amorphous InGaZnO4 of low density (5.24 g/cm³), Ga atom (neighbours O at 1.79, 1.81, 1.85 and 1.86 Å; nearest metal In at 2.88 Å), defect-free, quenched sample 6
functional: HSE06 ΔSCF on r2SCAN geometries
remark: not checked against measurements; a learned potential made the glass
core-level Ga 2p binding-energy shift (relative to its element's mean in the defect-free film): -0.33 eV